## Sc3Ru3BP2 (P-62m)
r2SCAN results
V/N: 14.1 Å³ per atom

## ZnH$_2$Se$_2$O$_6$ (P2$_1$/c)
r2SCAN results
V/N: 12.0 Å³ per atom

## FeCoNi2 (I4/mmm)
r2SCAN results
V/N: 10.9 Å³ per atom

## Cs4CeF7 (C2/m)
r²SCAN+U results
V/N: 27.0 Å³ per atom

## NH$_4$Be(NH$_3$)F$_3$·NH$_3$ (P2$_1$2$_1$2$_1$)
r²SCAN+rVV10 results
V/N: 8.0 Å³ per atom

## ScY$_4$P$_5$ (I4/m)
r2SCAN results
V/N: 22.2 Å³ per atom

## VSI (P2$_1$/m)
r²SCAN+rVV10 results
V/N: 25.5 Å³ per atom

## ScCaRbF$_6$ (Imma)
r2SCAN results
V/N: 19.0 Å³ per atom

## TlPaTeO6 (P-31c)
r2SCAN results
V/N: 18.3 Å³ per atom

## C2H8Br3CuNO (P-1)
r²SCAN+rVV10 results
V/N: 12.6 Å³ per atom

## CaYB12 (Fm-3m)
r2SCAN results
V/N: 9.9 Å³ per atom

## CeCsI$_4$ (C2/c)
r²SCAN+U results
V/N: 48.8 Å³ per atom

## CsCuZn2Cl6 (C2/c)
r²SCAN+rVV10 results
V/N: 29.1 Å³ per atom

## Zn$_2$Au$_8$Mn (C2/m)
r2SCAN results
V/N: 16.7 Å³ per atom

## Co$_2$CaAsP (I4mm)
r2SCAN results
V/N: 15.1 Å³ per atom

## Ti$_2$SbP (R3m)
r2SCAN results
V/N: 18.1 Å³ per atom

## AlZr$_5$ (Cmmm)
r2SCAN results
V/N: 21.8 Å³ per atom

## AgKTeCl$_6$ (P312)
r²SCAN+rVV10 results
V/N: 29.6 Å³ per atom

## Ga$_7$Ni$_2$Y$_2$Ge (I4mm)
r2SCAN results
V/N: 17.3 Å³ per atom

## Ag$_6$Pd (R$\bar{3}$m)
r2SCAN results
V/N: 17.0 Å³ per atom

## C$_{28}$H$_{26}$CuN$_4$O$_{10}$ (P$\bar{1}$)
r²SCAN+rVV10 results
V/N: 9.7 Å³ per atom

## VNb$_5$Fe$_2$Se$_{20}$ (Pm)
r²SCAN+rVV10 results
V/N: 21.8 Å³ per atom

## SnAg$_4$Sc (P6/mmm)
r2SCAN results
V/N: 19.4 Å³ per atom

## Zr6CuTe2 (P-62m)
r2SCAN results
V/N: 21.5 Å³ per atom